| Formula | Space group | Functional | Polycrystalline longitudinal elastic wave velocity vl [km/s] | Isotropic aggregate VS [km/s] | θD from the mean sound velocity [K] |
|---|---|---|---|---|---|
| In6Ga2NAs7 | P1 | PET-OMat-S (machine-learned potential) | 3.756 | 2.028 | 233.9 |
| NaCdP (sodium cadmium phosphide) | F-43m | PET-MAD-S 1.6 (machine-learned potential) | 4.576 | 2.688 | 319.0 |